Calculated properties

| crystal | space group | case | method | mean nearest-neighbour distance [Å] | shortest bond length from Ti to its first coordination sphere [Å] | maximum distance from Ti to its first-shell neighbors [Å] |
|---|---|---|---|---|---|---|
| TiZrMgO5 | No. 38 | +1.5% shear strain between [100] and [010] | r²SCAN | 1.961 | 1.808 | 2.172 |